Computed values

TaNb3P3N (space group Pm) was studied in PBEsol, where its E$_f$ equals -0.98 eV/atom.
Within HSEsol, a neutral W vacancy (V$_\text{W}$) in hexagonal MoWS$_2$Se$_2$ (space group P$\bar{6}$m2, no. 187) (24-atom simulation cell) is found to have a largest local magnetic moment (spin contribution) of 0.000 Bohr magnetons.
triclinic K$_4$Se$_3$S$_3$ (space group P1, no. 1) was studied in PBEsol, where its conduction-band effective mass equals 0.48 m0.
Ga substituting for Ni (Ga$_\text{Ni}$) in cubic AlCuRuNi (space group F$\bar{4}$3m, no. 216) (site fraction 1/8) was studied in PBE, where its unit cell dimension a equals 5.896 Å, its average distance from the impurity site to the 8 nearest atoms equals 2.571 Å and its change in average atomic volume equals 0.701 %.
Within r2SCAN, Nb substituting for Mo in MoReS2Te2 (space group Imm2) (1 in 4) is found to have a substitution energy E$_{sub}$ of -0.53 eV.
Bi substituting for Sn (Bi$_\text{Sn}$) in orthorhombic SnSi$_3$O$_8$ (space group Immm, no. 71) (site fraction 1/4) was studied in r²SCAN+D3(BJ), where its substitution energy E$_{sub}$ equals 5.13 eV.
Within r2SCAN, cubic GaAg$_3$ (space group Pm$\bar{3}$m, no. 221) is found to have a unit cell dimension a of 4.079 Å.
Within Buckingham (force field), the (001) face of orthorhombic titania (TiO$_2$) (space group Pnma, no. 62) (slab thickness = 13.5 Å) is found to have a surface energy γ of 0.74 J m-2. As measured, TiO2 (rutile, P42/mnm) has a mean surface energy of 2.2 J/m² (surface enthalpy).
A neutral S vacancy (V$_\text{S}$) in galena (lead(II) sulfide) (space group Fm$\bar{3}$m, no. 225) (32-atom simulation cell, S-rich chemical potentials) was studied in PBE (remark: doubtful: it includes the strain energy of another functional's geometry), where its E$_f$ equals 1.80 eV.
A nanosheet of monoclinic GeSiP$_2$ (space group Cm, no. 8) (1-layer) was studied in MACE-MPA-0+D3(BJ) (machine-learned potential), where its energy of cleavage equals 0.54 J m-2.
Al substituting for Ga in A15 Mo3Ga (space group Pm-3n) (1 in 8) was studied in r2SCAN, where its unit cell dimension a equals 4.947 Å, its average distance from the impurity site to the 12 nearest atoms equals 2.764 Å and its change in average atomic volume equals 0.033 %.
Within vdW-DF-cx, Sb substituting for Ge (Sb$_\text{Ge}$) in orthorhombic Ti$_4$Si$_3$Ge (space group Fmmm, no. 69) (site fraction 1/4) is found to have a density of electronic states g(E) within roughly 0.4 eV on either side of the Fermi level of 0.645 states/eV per atom.
Within r²SCAN+D4, the (11-20) surface of CuPt-ordered InGaSb2 (space group R3m) (11.2 Å film) is found to have an E$_{vac}$ − E$_{VBM}$ of 4.71 eV.
Within LDA, the (100) face of tetragonal Al$_4$CuPt (space group I422, no. 97) (slab thickness = 9.1 Å) is found to have a calculated band gap E$_g$ of 0.00 eV.
The (11$\bar{2}$0) face of rhombohedral bismuth antimonide (BiSb) (space group R3m, no. 160) (slab thickness = 9.0 Å) was studied in LAK, where its CBM depth below vacuum equals 4.19 eV.
Within r2SCAN, Cu substituting for Ni (Cu$_\text{Ni}$) in tetragonal Ni$_2$YSi$_2$ (space group I4/mmm, no. 139) (25% Cu doping) is found to have a density of electronic states g(E) within roughly 0.4 eV on either side of the Fermi level of 0.470 states/eV per atom.
Neutral antisite Al on the Ru sublattice (Al$_\text{Ru}$) in tetragonal Al$_2$CoRu (space group P4/mmm, no. 123) (32-atom simulation cell) was studied in r2SCAN, where its density of electronic states g(E) within roughly 0.4 eV on either side of the Fermi level equals 0.401 states/eV per atom.
The (010) face of monoclinic SnRu$_2$SeS$_2$ (space group Pc, no. 7) (slab thickness = 12.0 Å) was studied in PBEsol, where its average nearest-neighbor distance equals 2.339 Å, its slab thickness between the outermost nuclei equals 10.81 Å and its shortest interatomic distance equals 2.198 Å.
CdTiPAs (space group R3m) was studied in PBEsol, where its elastic constant C$_{13}$ equals 49.39 GPa, its elastic constant C$_{33}$ equals 63.01 GPa and its elastic constant C$_{44}$ equals 6.37 GPa.
A (110) film of ScSe (about 12 Å thick) was studied in PBEsol, where its density of electronic states g(E) within roughly 0.2 eV on either side of the Fermi level equals 0.574 states/eV per atom.
Within r²SCAN+D3(BJ), a nanosheet of tetradymite-type Bi$_2$SeTe$_2$ (3 ML) is found to have an average nearest-neighbor distance of 3.051 Å, a vertical height h between the lowest and highest atoms of 27.81 Å and a mean layer spacing of 10.30 Å.
A neutral Zn vacancy in MgZnO2 (space group R-3m) (28-atom cell) was studied in r²SCAN+D3(BJ), where its net spin magnetic moment per cell equals 2 Bohr magnetons and its largest local magnetic moment (spin contribution) equals 0.156 Bohr magnetons.
Ge substituting for Al (Ge$_\text{Al}$) in rhombohedral scandium aluminate (ScAlO$_3$) (space group R32, no. 155) (site fraction 1/8) was studied in LDA (remark: doubtful: it includes the strain energy of another functional's geometry), where its substitution energy E$_{sub}$ equals 5.50 eV.
A neutral Mo vacancy (V$_\text{Mo}$) (next to 3 S and 3 Se) in trigonal Mo$_2$S$_2$SeTe (space group P3m1, no. 156) (relative to the pure elements, supercell of 24 atoms) was studied in SevenNet-l3i5+D3(BJ) (machine-learned potential), where its E$_f$ equals 4.20 eV.
Sb substituting for Sn (Sb$_\text{Sn}$) (site 1 of 2) in trigonal Sn$_2$Zr$_2$S$_7$Se (space group P3m1, no. 156) (16.7% Sb doping) was studied in HSEsol (remark: doubtful), where its net spin magnetic moment per cell equals 0.500 Bohr magnetons and its largest local magnetic moment (spin contribution) equals 0.071 Bohr magnetons.
MgCdSe2O8 (space group C2/m) was studied in PBE, where its excess enthalpy over a mechanical mixture of Cmcm MgSeO$_4$ and Cmcm CdSeO$_4$ equals -3.775 meV/atom and its hole effective mass (harmonic mean over directions) equals 1.868 m0.
The (010) face of monoclinic AlInPAs (space group Pm, no. 6) (slab thickness = 6.1 Å) was studied in PBEsol, where its E$_{vac}$ − E$_{VBM}$ equals 5.29 eV.
The (001) face of bcc tantalum metal (slab thickness = 6.6 Å) was studied in PBE, where its work function Φ equals 3.85 eV. As measured, it has a work function of 4.15 eV (single crystal, (001) face).
CdMnCl4 (space group C2/m) was studied in rev-vdW-DF2, where its E$_f$ equals -1.19 eV/atom.
Within PBEsol, Ga5AlP5N (space group Cm) is found to have a volume of 18.3 Å^3/atom.
Within PBEsol, monoclinic CoIrSi$_2$ (space group P2$_1$, no. 4) (remark: doubtful) is found to have a polycrystalline shear modulus in the Voigt-Reuss-Hill approximation of 94.03 GPa, an isotropic Young's modulus in the Voigt–Reuss–Hill (VRH) scheme of 251.7 GPa, a Poisson's ratio (Voigt–Reuss–Hill average) of 0.338, a polycrystalline longitudinal sound velocity of 6.017 km/s, a polycrystalline transverse sound velocity of 2.974 km/s and a Debye characteristic temperature from elastic data of 434.1 K.
Within PET-OMat-S (machine-learned potential), rhombohedral MoSiC$_2$ (space group R3m, no. 160) (remark: without LO-TO splitting) is found to have a highest Γ-point phonon frequency of 760 cm-1.